α-quartz SiO2 in P3221, C on Si's site next to interstitial Li by PBE0 (remark: C_Si–Li_i can rearrange into a lower defect; the host may rearrange around Li_i(-1)) -> binding energy (positive = bound) for C_Si^0 + Li_i^- ⇌ (C_Si-Li_i)^- 2.10 eV
hexagonal MnTe2Zr6(11-20) in P-62m, Zr-terminated, with 2 Zr beneath by r2SCAN meta-GGA -> electron work function 3.23 eV
zinc-blende GaAs in F-43m, As on Ga's site by DD-RSH-CAM -> (2+/+) double donor level above the valence band 0.53 eV, (2+/+) double donor level below the conduction band 0.99 eV, (+/0) donor level above the valence band 0.91 eV, (+/0) donor level below the conduction band 0.62 eV
rhombohedral Ga3O7P in R3m, migration of the Ga vacancy, ion charge: 3, path: the easiest by r2SCAN on a learned potential's paths -> migration energy 0.72 eV
Nd2Mn3Sb4S12 in P-1, (-131) surface, ending in S over NdSb, from the bulk band edges by r2SCAN meta-GGA (remark: 4f levels left out) -> electron affinity (EA) 3.47 eV
Mg3ZnTe4 in P-43m, Ho on Zn's site, in the growth that favours it most by r2SCAN+rVV10 with HSE06 band edges -> formation energy (EF = Eg/2) 1.01 eV
triclinic GePRb3Se7 in P-1, H interstitial, in the growth that favours it most by r2SCAN+rVV10 with HSE06 band edges (remark: further charges may be stable) -> E_form at the VBM (q = +1) 0.47 eV, E_form at the VBM (q = -1) 2.90 eV
farringtonite-type Co3O8P2(011), terminated by O (out of PO), with Co, O, P (out of PO) and O beneath by r2SCAN+U -> site-projected magnetic moment of the outermost Co atoms 2.47 μ_B